Crystal & Symmetry & Theory & Result \\
\hline
Pd3 Rh1 Zn4 & No. 47 & r²SCAN & nearest-neighbour bond length d(Rh–Zn) 2.58 Å; nearest-neighbour bond length d(Pd–Zn) 2.60 Å \\
In1 Sc1 Sn1 & No. 63 & r²SCAN & R(450 nm) 57 %; R(550 nm) 58 %; R(633 nm) 60 %; R(650 nm) 60 % \\